Computed values

Within r²SCAN, a chlorine-for-selenium substitution (Cl_{Se}) (site 6 of 6) in TlYP2Se6 (P2_1, No. 4) (4.17% Cl-doped) is found to have a lattice constant a of 6.779 Å, a lattice constant b of 7.580 Å, a lattice constant c of 10.49 Å, a mean distance from the doped site to its nearest neighbour of 2.726 Å and a change in volume per atom of 0.173 %.